Simulation summary

With r²SCAN+rVV10, we obtain for wurtzite GaN co-doped with Be (4.17% of cation sites) and Hf (4.17% of cation sites) (cell and ions relaxed to zero stress, one Ga44Be2Hf2N48 SQS cell, single ferroelectric domain) (remark: this method missed its lab check) a d33 of 3.0 pm/V, a d31 of -1.5 pm/V, a d15 of -3.1 pm/V and a d33,f (clamped film, along c) of 2.21 pm/V.

Calculations on one impact of a neutral 50 eV Ar atom on α-cristobalite SiO2 (101) with 4.9 Q3 silanols/nm², after 4.9 HCl/nm² was added (incidence along the normal, b = 1.42 Å to Cl at height 2.3 Å above the top and b = 0.07 Å to H at height 0.8 Å above the top, aimed 0.1 Å from the highest Si atom, slab at 0 K) with r²SCAN molecular dynamics (remark: not checked against measurements; a longer run might end differently; one trajectory, not a mean) yield a relaxed depth of the remaining Ar relative to the host's highest atom, positive below of -7.5 angstrom, a distance from the Ar that stays to the nearest Cl atom (after relaxing) of 5.59 Å, a number of the slab's original bonds that stay broken between surviving atoms after relaxing of 6 and a number of bonds formed in the slab between the remaining atoms after relaxation of 7.

Calculations on gaseous AlH3(SMe2) (name: (dimethyl sulfide)trihydridoaluminium) with binary-encounter-Bethe (BEB) theory on G0W0 levels//ωB97X-D3(BJ) (remark: not checked against measurements) yield a total ionization cross section at an incident electron energy of 100 eV of 13.6 Å², a total ionization cross section at an incident electron energy of 200 eV of 10.2 Å², a total ionization cross section at an incident electron energy of 500 eV of 5.77 Å² and a total ionization cross section at an incident electron energy of 1000 eV of 3.43 Å².

Calculations on one Ti atom on defect-free freestanding single-layer 1T-PtS2 with r²SCAN+rVV10 (remark: not checked against measurements; may not be converged; a trap on the path costs more to leave) yield a through-plane migration barrier across the sheet from the landing site of 0.40 eV.

With PBEsol ΔSCF on r²SCAN+rVV10 geometries, we obtain for a Si atom (bonded to N and 3 C) of intact adsorbed SiMe3(NEt2) on bare W(110) (coverage 0.88 per nm²) (remark: not checked against measurements; the hole is probably overscreened in this small cell) a core-level Si 2p3/2 binding-energy shift (relative to Si bonded to N and 3 C in gaseous SiMe3(NEt2), after adding the adsorbate-free surface's work function) of 0.33 eV.

Calculations on cyclo[CH(SiH3)CHCHCHCH]* + * → cyclo[CH(SiH2)CHCHCHCH]* + H* on Si-terminated ZrSi2(021), Miller indices referred to axes with c < a < b with rev-vdW-DF2 (remark: not checked against measurements) yield an energy change of the surface reaction, each species adsorbed on its own of -0.78 eV.

With RPBE, we obtain for C diffusing along the Σ11 (113)[1-10] STGB of fcc Au (remark: the same calculation in r2SCAN missed its lab check) an Em(C_i) along [1-10] of 0.50 eV and an Em(C_i) along [33-2] of 0.69 eV.

Calculations on Ag replacing Sr (AgSr) in cubic TiSrO3 with r²SCAN with HSE06 band edges (remark: less sure for a partly filled d or f shell; the host's gap is unsure; this method missed its lab check) yield a charge-state transition level (3+/1+) referenced to the VBM of 0.63 eV, a charge-state transition level (3+/1+) under the CBM of 2.71 eV, a charge-state transition level (1+/1-) referenced to the VBM of 0.79 eV and a charge-state transition level (1+/1-) under the CBM of 2.54 eV.

Calculations on the reaction Li* + THF(g) → Li(THF)* at a top Li atom (originally bonded to 5 F) on LiF(100) (1.18 nm² cell) with rev-vdW-DF2//r²SCAN+rVV10 (remark: not checked against measurements) yield a ligand uptake energy (negative = exothermic) of -0.46 eV.

Calculations on Sc replacing B (ScB) in cubic BAs (F-43m, cubic) (ground-state structure at each charge state q) with HSE06 (remark: not checked against measurements) yield a defect relaxation volume for q = 0 of 18.4 Å^3, a rate of change of formation energy with (001) in-plane biaxial tensile strain at charge 0 of -254 meV/%, a strain derivative of the defect formation energy for uniaxial stress along [110] (tensile strain positive), charge state 0, minimum over defect orientations of -205 meV/% and a strain derivative of the defect formation energy for uniaxial stress along [110] (tensile strain positive), charge state 0, maximum over defect orientations of -45 meV/%.

Calculations on a freestanding 0.62 nm (110) film of CoSi (P2_13, cubic) (12 layers, Si on both surfaces, cut plane 0.58 Å above the next Co/Si layer, 3.7 F per nm² as an ordered adlayer on the top surface) with PBEsol on rescaled r²SCAN geometries (remark: this method missed its lab check on elements' work functions) yield an average work function of the top and bottom surfaces of 5.12 eV.

Calculations on a Zn atom (bonded to 4 O; 2.59 Å from the defect) at interstitial H (charge +1; as a hydroxyl; nearest metals Zn at 2.4 Å, Zn at 2.5 Å, Zn at 2.6 Å, Zn at 3.2 Å and Zn at 3.2 Å) in amorphous ternary oxide containing gallium and zinc in a mole ratio of 1 to 2 with LAK on r²SCAN geometries (remark: such values missed their lab check; a learned potential made the glass) yield a zinc-67 quadrupolar coupling C_Q of 24.8 MHz.

Calculations on an O atom (bonded to 1 In and 2 Ga; to 2 In and 1 Ga without the defect; 3.66 Å from the defect) at an O vacancy (charge 0; the missing O was bonded to 2 In and 1 Ga; nearest metals Ga at 1.6 Å, In at 1.7 Å, In at 2.7 Å, In at 2.9 Å and Ga at 3.4 Å) in amorphous ternary oxide containing indium and gallium in a mole ratio of 1 to 2 with r2SCAN (remark: such values missed their lab check; a learned potential made the glass; the sign means little, as η is near 1) yield a ¹⁷O quadrupole coupling constant (C_Q) of -4.84 MHz and an EFG asymmetry parameter η of 0.91.

Calculations on an H atom (neighbours In at 1.83 Å (which has 4 O), Zn at 2.16 Å (4 O); nearest O at 2.63 and 2.78 Å) at an O vacancy holding two H (charge 0; as two H on metals; the missing O was bonded to 3 In; nearest metals In at 2.0 Å, In at 2.1 Å, In at 2.2 Å, In at 3.3 Å and Zn at 3.3 Å) in amorphous ternary oxide containing indium and zinc in a mole ratio of 5 to 1 with HSE06 on r²SCAN geometries (remark: such values missed their lab check, which had only other elements; a learned potential made the glass) yield a quadrupolar coupling C_Q(²H) of 0.046 MHz and an EFG asymmetry parameter η of 0.18.

With rev-vdW-DF2//r²SCAN+rVV10, we obtain for N2H4 adsorbate on a hydroxylated monoclinic HfO2(001) surface with a bridging OH coverage of 7.6 per nm² (molecular adsorbate, areal density 0.95 nm⁻²) (remark: not checked against measurements) an adsorption energy (negative if bound) of -1.28 eV.

Calculations on an O atom (bonded to 3 In and 1 Ga; 2.67 Å from the defect) at an O vacancy holding one H (charge +1; as H on metal; the missing O was bonded to 2 In and 1 Ga; nearest metals In at 1.9 Å, Ga at 2.0 Å, In at 2.5 Å, In at 3.4 Å and In at 3.4 Å) in amorphous ternary oxide containing indium and gallium in a mole ratio of 2 to 1 with r2SCAN (remark: not checked against measurements; a learned potential made the glass; without the cell's charged background, about 0.2 eV higher per unit of positive charge; with the core hole its sign may differ) yield an O 1s BE shift (initial state only) vs. mean O BE of the defect-free film of 0.06 eV and an initial-state O 1s core-level shift (CLS) from the same atom's binding energy in the pristine structure of 0.11 eV.

Calculations on thermal ALD of Pt on Pt(111) using Pt(CH3)2(COD) followed by O3 (doses: 10 Pa for 2 s then 100 Pa for 10 s, with 5 s purges, cod: 1,5-cyclooctadiene) with a mean-field microkinetic model on r²SCAN+rVV10//rev-vdW-DF2 (worse than guessing on published processes) (remark: this model missed its lab check; depends on steps whose barriers are unknown; the precursor already loosens a ligand as it lands; the model has no sink for the precursor's carbon, so any that stays limits growth; saturation is unsure, as dense layers rebuild the surface) yield an ALD window lower temperature limit, 50–400 °C scan of 175 °C.

Calculations on Co_Mo–V_Se complex in free-standing monolayer 2H-MoSe2 with r²SCAN+rVV10 (remark: such values missed their lab check) yield a charge-state transition level (1+/0) referenced to the VBM of 0.22 eV, a donor ionization energy (1+/0) of 1.35 eV, a position of the +1/0 defect transition level relative to E_vac of -5.36 eV, an acceptor ionization energy (0/1-) of 1.06 eV, a charge-state transition level (0/1-) under the CBM of 0.51 eV and a position of the 0/-1 defect transition level relative to E_vac of -4.52 eV.

With PBEsol, we obtain for a 2-atom Sn cluster on Si(100)-(2×1):H with one H on each dimer atom (not reacted with the substrate) (remark: the same calculation in r2SCAN+rVV10 missed its lab check; rests on an intact structure that is metastable against reacting with the surface; the flat form isn't level) an energy difference between heaped or upright and flat-lying structures (former minus latter) of 0.87 eV.

With rev-vdW-DF2, we obtain for the barrier-top configuration for N diffusion into stepped Mo(321) (weakest-bound N_ads of 3 per cell (5.4 atoms nm⁻²), between its minimum-energy sites on the surface and in the first 2.15 Å below, coadsorbates staying on the surface) (remark: a whole plane shifted sideways, so it may depend on the slab's size; the highest saddle may be that of a move along the surface; the saddle leads to a state with another adatom moved) a max. host atom displacement (combined effect of all N in the cell) of 1.46 angstrom and a lattice distortion energy of the host per cell, induced by all N atoms together of 3.56 eV.

Calculations on extra O atom at an interstitial site near the amorphous HfO2/amorphous InGa3Zn2O8 interface (located 2.5 Å from interface 1 within a-HfO2, at q = +2 bonded to 2 Hf + 1 O, at q = -2 bonded to 3 Hf + 1 Zn) with HSE06 (remark: one site in one model; a metastable level; the defect moves or rebonds away from this site; this method missed its lab check) yield an Et − Ev (0/-1), a-HfO2 of 2.29 eV and an energy from the 0/-1 transition level up to the amorphous HfO2 CBM of 3.27 eV.

With PBEsol on r²SCAN geometries, we obtain for Ta replacing Sc (TaSc) in AlSc (Pm-3m, cubic) (chemical potentials bounded by the elemental phases or spontaneous vacancy formation, competing compounds not considered) (remark: not checked against measurements) a defect formation energy of dissolved Ta, Sc-rich chemical potentials, bulk Ta reference of 1.40 eV and a defect formation energy of dissolved Ta, Al-rich chemical potentials, bulk Ta reference of 0.46 eV.

Calculations on an O atom (bonded to 3 Ga at 1.81 to 1.97 Å) in amorphous oxide with a metal composition of In:Ga:Zn = 1:4:1 (defect-free, melt-quenched sample 8) with r²SCAN with semicore states (remark: such values missed their lab check; a learned potential made the glass) yield a ¹⁷O quadrupole coupling constant (C_Q) of 4.01 MHz.

With RPBE, we obtain for a dangling bond on a Ge atom back-bonded to two Ge and one Si, near the interface between SiO2 and unstrained Si0.25Ge0.75(001) (0.5 Å into the Si0.25Ge0.75 from interface 2, total charge 0, reaction: Ge• + HF → Ge-F + H) (remark: one path at one site in one model; a route with other bond changes is lower; not checked against measurements) an activation barrier in the forward direction of 1.92 eV and a barrier height for the reverse reaction of 0.29 eV.